We ran optB88-vdW on PtSnTiS₆ (No. 156) (+1.8% shear strain between [1-100] and [11-20]) and found that its τ is 0.951 GPa.

We ran MS1 on wurtzite-derived ZnSiN₂ (+5.4% shear strain between [001] and [100]) and found that its τ is 5.439 GPa.

We ran LDA on Ir2SnPb3 (Pn-3m) (+4.5% shear strain between [001] and [110]) and found that its τ is 0.736 GPa.